Q: What does transition-state theory on optB88-vdW//r2SCAN+rVV10 give for the reaction MoCl5 → MoCl4* + Cl* at a full inhibitor layer of butylphosphonic acid (bound by BuPO3H2 → PC4H10O3* + ½ H2; 5.6 per nm²), less one molecule per cell, on pristine TiN(100) (1.78 nm² cell, gas at 10 Pa) (remark: not checked against measurements; an unconfirmed saddle; each molecule is taken to wait as the bound ion; the adsorbed precursor is ionized, so this holds only at about one per cell; with estimated vibrations)?
A: The E_a(from adsorbed state, 400 °C) in the Arrhenius rate law is 0.75 eV, the lg(k/s⁻¹) for the reaction starting from the adsorbed state, 400 °C is 5.2 and the log10 of the one-way (forward) rate per site in s⁻¹ at 400 °C, with no reverse reaction is 3.2.

Task: estimate the transition-state theory on rev-vdW-DF2//r2SCAN+rVV10 result for the reaction N-H* + Ru(EtCp)(dmpd) → N-Ru(EtCp)* + Hdmpd (Ru(EtCp)(dmpd) = (2,4-dimethylpentadienyl)(ethylcyclopentadienyl)ruthenium) on amorphous Si3N4, surface groups: 4.3 NH2/nm² + 4.3 NH/nm² (1.16 nm² cell, gas at 10 Pa) (remark: this method missed its lab check on sticking probabilities; crowded by its periodic images; its edge-sharing tetrahedra may be unusually reactive; one patch of a glass that a learned potential made; the saddle may be that of another motion; the slab has a lower form).
Answer: E_a(from adsorbed state, 250 °C) in the Arrhenius rate law 1.22 eV, lg(k/s⁻¹) for the reaction starting from the adsorbed state, 250 °C 1.7, lg(k_rev/s⁻¹), T = 250 °C 9.2 and log10 of the one-way (forward) rate per site in s⁻¹ at 250 °C, with no reverse reaction -5.3

Task: estimate the transition-state theory on rev-vdW-DF2//r2SCAN+rVV10 result for the reaction O-H* + Ru(EtCp)2 → O-Ru(EtCp)* + EtCpH (Ru(EtCp)2 = bis(ethylcyclopentadienyl)ruthenium) at a full inhibitor layer of (dimethylamino)trimethylsilane (bound by SiMe3(NMe2) + H* → SiC3H9* + C2H7N; 2.5 per nm²) on amorphous HfO2 with 6.7 OH per nm² (1.19 nm² cell, gas at 10 Pa) (remark: not checked against measurements; an unconfirmed saddle; one patch of a glass that a learned potential made; with estimated vibrations).
Answer: E_a(from adsorbed state, 250 °C) in the Arrhenius rate law 3.18 eV, lg(k/s⁻¹) for the reaction starting from the adsorbed state, 250 °C -18.1 and log10 γ (γ = reaction probability per collision) at 250 °C -30.0

Task: estimate the transition-state theory on optB88-vdW//r2SCAN+rVV10 result for the reaction C8H11O2Si* + H2 → C8H12O2Si + H* at a full inhibitor layer of trimethoxy(phenyl)silane (bound by SiPh(OMe)3 + H* → SiC8H11O2* + CH4O; 2.1 per nm²) on amorphous SiO2 surface bearing 4.1 OH groups per nm² (1.45 nm² cell, gas at 10 Pa) (remark: r2SCAN+rVV10 missed its lab check on layers' densities and losses; one patch of a glass that a learned potential made; the slab has a lower form).
Answer: E_a(from adsorbed state, 250 °C) in the Arrhenius rate law 2.63 eV, lg(k/s⁻¹) for the reaction starting from the adsorbed state, 250 °C -16.2, lg(k_rev/s⁻¹), T = 250 °C -0.5, E_a,des of the gaseous product at 250 °C (Arrhenius) 0.90 eV, log10 of the rate coefficient for desorption of the gaseous product in s⁻¹ at 250 °C 10.2 and log10 γ (γ = reaction probability per collision) at 250 °C -28.4